| crystal | symmetry | system | method | remark | result |
|---|---|---|---|---|---|
| ScCuIn | P-62m, no. 189 | (10-10) slab, 19.0 Å film | HISS | - | vacuum work function 3.80 eV |
| Ru4Rh3 | P6_3/m, no. 176 | (0001) slab, 10.7 Å film | HSE12 | - | vacuum work function 5.04 eV |
| SrPbScBiO6 | R3 | - | DFT (PBEsol) | - | hole effective mass mh* harmonically averaged over directions 1.566 mₑ; Voigt–Reuss–Hill shear modulus 55.20 GPa; modulus of elasticity (Hill average) 144.2 GPa; highest zone-center phonon frequency of the computed cell 678.9 cm-1; polycrystalline Poisson's ratio ν (Hill average) 0.306; longitudinal acoustic velocity (polycrystalline average) 5.077 km s⁻¹ |
| TiMo2S5Se | - | substitutional iodine on the sulfur site (site 1 of 5) in a sheet, 1 in 15 | hybrid DFT (HSE06) | - | computed maximum bandgap in the neighbourhood of the Fermi energy 0.659 eV; computed energy separation between the highest filled and lowest empty states 0.000 eV |
| cubic antiperovskite Ca3GeO | Pm-3m | Sb substituting for Ge, 1 in 8 | r2SCAN+rVV10+SOC | doubtful | substitution energy -0.82 eV |
| Ba2AuO2I | R-3m, no. 166 | (11-20) slab, 10.8 Å film | BEEF-vdW | - | computed Eg 1.90 eV |
| CaRh2GaGe | I4mm | (100) surface, 8.3 Å film | hybrid DFT (HSE06) | - | computed Eg 0.00 eV |
| Ti3MoRh | Cmcm, no. 63 | (001) slab, 6.6 Å film | DFT (PBEsol) | - | vacuum work function 4.52 eV |
| Ti2TaMn | P4/mmm, no. 123 | substitutional zirconium on the titanium site, 1 in 16 | DFT (r2SCAN) | - | DOS within ~0.4 eV of EF 0.958 states/eV per atom |
| MgSeO3 | Pnma | S substituting for O (site 2 of 2), 1 in 24 | GW (G0W0 from r2SCAN) | - | computed maximum bandgap in the neighbourhood of the Fermi energy 5.588 eV; computed energy separation between the highest filled and lowest empty states 5.588 eV |
| Fe2GeSi | P4/mmm, no. 123 | - | DFT (r2SCAN) | - | volume per atom 10.9 Å^3/atom |
| Y3Au2Al | P4/mmm | - | DFT (r2SCAN) | - | lattice constant a 3.579 angstrom; length of lattice vector c 10.89 angstrom |